First-principles data

1. InGaZnO₄ (space group R3m) with 4% Si substitution on the Zn sublattice (4.9×10²⁰ cm⁻³), Ga and Zn on separate crystal planes, periodically arranged neutral dopants, cell fixed to the undoped r2SCAN one, site point group m, spin-orbit interaction omitted: TASK on r2SCAN geometries (remark: the same calculation in HSE06 missed its lab check) optical bandgap increase with E_F raised rigidly in the undoped host bands to give the same electron count 1.058 eV, m*_opt (undoped host, rigid bands, same electron concentration) 0.424 mₑ, unscreened plasmon energy of the undoped host at matched electron density in the rigid-band approximation (RBA) 1.79 eV
2. S-substituted InSb (F-43m, 3.12% S occupancy on the Sb site, 4.5×10²⁰ cm⁻³), non-SOC calculation, ordered array of charge-neutral dopants, undoped r2SCAN+rVV10 cell parameters: LAK on r2SCAN geometries (remark: the same calculation in HSE06 missed its lab check; the sampled k-points may miss some valleys) blue shift of the absorption edge of the undoped host at the same electron concentration in jellium 0.930 eV, optical effective mass of the undoped host with the same number of electrons added in a jellium background 0.185 mₑ, unscreened plasma frequency of the undoped host with the same number of electrons in a jellium background 1.83 eV
3. MgZnO2 (Pmc21) with Ce on 6.25% of the Mg sites (1.3×10²¹ cm⁻³), ordered alloy, periodic array of neutral dopants, at the undoped r2SCAN lattice, no spin-orbit coupling: HSE06 on r2SCAN geometries (remark: this method missed its lab check) optical bandgap increase with E_F raised rigidly in the undoped host bands to give the same electron count 1.117 eV, m*_opt (undoped host, rigid bands, same electron concentration) 0.488 mₑ, unscreened plasmon energy of the undoped host at matched electron density in the rigid-band approximation (RBA) 1.93 eV
4. S-substituted GaSb (F-43m, 3.12% S occupancy on the Sb site, 5.5×10²⁰ cm⁻³), non-SOC calculation, ordered array of charge-neutral dopants, undoped r2SCAN+rVV10 cell parameters: r²SCAN (remark: the same calculation in HSE06 missed its lab check; the sampled k-points may miss some valleys) blue shift of the absorption edge of the undoped host at the same electron concentration in jellium 0.587 eV, optical effective mass of the undoped host with the same number of electrons added in a jellium background 0.170 mₑ, unscreened plasma frequency of the undoped host with the same number of electrons in a jellium background 2.11 eV